When Si on B's site next to Si on B's site in BN (F-43m) (charge +1, spin 1/2, about C2v symmetry) is calculated with r2SCAN on HSE06 geometries, the N↑ − N↓ summed over all B atoms is 0.24 electrons, the N↑ − N↓ summed over all N atoms is 0.33 electrons and the N↑ − N↓ summed over all Si atoms is 0.42 electrons.